Computed values

With r²SCAN, we obtain for Sc4HfAl3 [P4/mmm] a formation energy of -0.35 eV per atom. With r²SCAN, we obtain for Co2Ni2Pt5 [C2/m] a plasma frequency of 4.76 eV, a rms Fermi velocity of 3.91 ×10⁵ m/s, a resistivity times mean free path of 10.5 ×10⁻¹⁶ Ω m², a lowest plasma frequency of 4.48 eV, a highest plasma frequency of 5.01 eV and a resistivity times mean free path along best axis of 9.27 ×10⁻¹⁶ Ω m². Calculations on Ba3Zn5In2O11 [F-43m] with r²SCAN + spin-orbit coupling yield a valence spin splitting of 0.00 meV and a conduction spin splitting of 0.00 meV. With r²SCAN, we obtain for Hf6CuSb2 [P-62m] a mean Bader basin volume (Hf) of 17.9 Å³, a mean Bader basin volume (Cu) of 20.0 Å³ and a mean Bader basin volume (Sb) of 29.5 Å³. Calculations on Ca3Zn2Al7 [R-3m] with r²SCAN yield a permittivity at 633 nm (ε1) of -9.3 and a permittivity at 633 nm (ε2) of 26. Calculations on Sr2Pt3Zn6 [P-62m] with r²SCAN yield a permittivity at 633 nm (ε1) of -11 and a permittivity at 633 nm (ε2) of 14. Calculations on Pd2PtCu9 [P4/mmm] with r²SCAN yield a volume of 12.4 Å³ per atom. Calculations on Ru2ZnB [Cmcm] with r²SCAN yield an elastic constant (C44) of 139 GPa, an elastic constant (C55) of 103 GPa and an elastic constant (C66) of 137 GPa.